{"compound": "MnCoGa2", "space_group": "P4/mmm", "method": "DFT-r2SCAN", "bulk modulus [GPa]": 117}
{"compound": "Na2ZnPtO4", "space_group": "P2/m", "system": "(001) surface", "method": "DFT-r2SCAN", "surface energy [J/m2]": 1.1}
{"compound": "cadmium indium aluminum oxide (Cd3InAlO6)", "space_group": "R3m, no. 160", "method": "DFT-r2SCAN", "density [g/cm³]": 6.36, "energy above competing phases [meV/atom]": 113, "cohesive energy [eV/atom]": 4.14}
{"compound": "copper manganese telluride (Cu2MnTe3)", "space_group": "Imm2, no. 44", "method": "DFT-PBEsol", "phonon-limited resistivity at 300 K along the best direction [μΩ cm]": 37.42, "mean spin polarisation of a current that phonons alone scatter [%]": 62, "size of the mean spin polarisation of a current that phonons alone scatter [%]": 62, "largest spin polarisation along any direction of a current that phonons alone scatter [%]": 93}
{"compound": "Mo-Tc compound Mo7Tc", "space_group": "Im-3m, no. 229", "method": "DFT-r2SCAN", "spread of the superconducting gap over the Fermi surface in r2SCAN [%]": 53, "coherence length without defects in r2SCAN [nm]": 61, "London penetration depth without defects in r2SCAN [nm]": 38, "product of λ and the phonons' mean square energy in r2SCAN [meV²]": 363, "logarithmic mean energy of the phonons that couple in r2SCAN [meV]": 21.2}
{"compound": "Hf-Zn-Al compound HfZnAl2", "space_group": "P4/mmm, no. 123", "method": "r2SCAN+rVV10", "width of the hyperbolic range of photon energy [eV]": 0.00, "chroma C*": 3, "lightness L*": 78, "redness a*": -2, "yellowness b*": -2, "least plasma energy over polarisations [eV]": 5.79}
{"compound": "hafnium palladium carbide (Hf4PdC3)", "space_group": "P63/mmc, no. 194", "system": "temperature: 300", "method": "DFT-r2SCAN", "share of the heat-carrying phonons' scattering that is by four-phonon collisions at 300 K by the Boltzmann equation in r2SCAN [%]": 8.6, "free path beyond which half of the heat is carried at 300 K by the Boltzmann equation in r2SCAN [nm]": 20.2}
{"compound": "titanium aluminum carbide (Ti3AlC4)", "space_group": "Pm-3m, no. 221", "method": "anisotropic Eliashberg theory in r2SCAN", "superconducting temperature by anisotropic Eliashberg theory in r2SCAN, with any correction for spin-orbit coupling [K]": 1.1}